alpha-SnO, gold incorporated on the tin sublattice (Au(Sn)) / HSE06 hybrid DFT / d_NN(Au–O) at q = -1 2.91 Å / displacement of Au from the lattice site in charge state -1 0.86 Å
rhombohedral GaInZnO4 [R3m], gold incorporated on the zinc sublattice (Au(Zn)) / DD-RSH-CAM / d_NN(Au–O) at q = +2 1.98 Å / displacement of Au from the lattice site in charge state +2 0.39 Å / d_NN(Au–O) at q = +1 2.00 Å / displacement of Au from the lattice site in charge state +1 0.43 Å / d_NN(Au–O) at q = 0 2.08 Å / displacement of Au from the lattice site in charge state 0 0.09 Å
rutile (TiO2), gold interstitial (Au(i)) / HSE06 hybrid DFT (remark: this charge state isn't settled) / d_NN(Au–O) at q = +5 1.93 Å / d_NN(Au–O) at q = +3 1.93 Å / d_NN(Au–O) at q = +1 1.97 Å
monoclinic HfO2 [P21/c], gold interstitial (Au(i)) / DD-RSH-CAM (remark: this charge state isn't settled) / d_NN(Au–O) at q = -2 2.29 Å / d_NN(Au–O) at q = -3 2.29 Å
orthorhombic ordered Hf0.5Zr0.5O2 [Cmmm], gold incorporated on the hafnium sublattice (Au(Hf)) / DD-RSH-CAM / d_NN(Au–O) at q = +1 1.99 Å / displacement of Au from the lattice site in charge state +1 0.01 Å / d_NN(Au–O) at q = -1 2.01 Å / displacement of Au from the lattice site in charge state -1 0.00 Å / d_NN(Au–O) at q = -2 2.17 Å / displacement of Au from the lattice site in charge state -2 0.00 Å
ZnO, gold interstitial (Au(i)) / DD-RSH-CAM / d_NN(Au–O) at q = +3 1.98 Å / d_NN(Au–O) at q = +2 1.95 Å / d_NN(Au–O) at q = +1 1.97 Å
monoclinic ZrO2 [P21/c], interstitial Au / HSE06 hybrid DFT (remark: this charge state isn't settled) / d_NN(Au–O) at q = -2 2.25 Å / d_NN(Au–O) at q = -3 2.30 Å
β-Ga2O3, gold incorporated on the gallium sublattice (Au(Ga)), on the 4i site with 6 O neighbours at a mean 2.00 Å / r2SCAN meta-GGA (remark: this charge state isn't settled) / d_NN(Au–O) at q = 0 2.00 Å / displacement of Au from the lattice site in charge state 0 0.06 Å
α-NbO2, gold interstitial (Au(i)) / DD-RSH-CAM (remark: this charge state isn't settled) / d_NN(Au–O) at q = +3 2.02 Å / d_NN(Au–O) at q = +2 2.00 Å / d_NN(Au–O) at q = +1 2.01 Å
rutile SnO2 [P42/mnm], gold interstitial (Au(i)) / r2SCAN meta-GGA / d_NN(Au–O) at q = +4 1.96 Å / d_NN(Au–O) at q = +3 1.96 Å / d_NN(Au–O) at q = +1 2.00 Å
cubic Y2O3 [Ia-3], gold incorporated on the yttrium sublattice (Au(Y)), on the 24d site with 6 O neighbours at a mean 2.28 Å / HSE06 hybrid DFT / d_NN(Au–O) at q = -2 2.02 Å / displacement of Au from the lattice site in charge state -2 1.16 Å
bixbyite In2O3 [Ia-3], gold interstitial (Au(i)) / r2SCAN meta-GGA / d_NN(Au–O) at q = +4 2.06 Å / d_NN(Au–O) at q = +2 2.02 Å / d_NN(Au–O) at q = +1 2.02 Å